Computed values

According to PBEsol, the Ti-Ru compound Ti₂Ru in Cmcm has a calculated energy band gap of 0.00 eV.
At the SOGGA level, ordered In₀.₇₅Ga₀.₂₅As₀.₅P₀.₅ in Pmm2 shows a volume per atom of 25.0 Å³ per atom.
At the rVV10+SOC level, Zr₃S₂Se₄ in P-3m1 (+1% biaxial strain in the (0001) plane) shows an E_strained − E_unstrained of 2.053 meV per atom and an average in-plane stress (tensile positive) of 1.293 GPa.
At the HSE06 level, α-germanium monotelluride (remark: without LO-TO splitting) shows a highest-frequency Γ mode without LO–TO splitting of 156 cm⁻¹. In the lab, it shows a highest zone-centre phonon of 122 cm⁻¹ (rhombohedral, A1 mode, Raman).
At the HSE06 level, Li2MnSnSe4 in I-4 (-1.5% biaxial strain in the (001) plane) shows a volume per atom of 25.4 Å³ per atom.
At the PBEsol level, the Y-Au-Tl compound YAu₂Tl in Fm-3m shows a C44 of 36.56 GPa and an isotropic Poisson ratio (VRH) of 0.403.
According to r2SCAN+D3(BJ), InClBr₂ in P1 has a volume per atom of 30.0 Å³ per atom.
At the PET-OMAD-S (machine-learned potential) level, Sn2Ge3C in Cm shows a volume per atom of 21.8 Å³ per atom.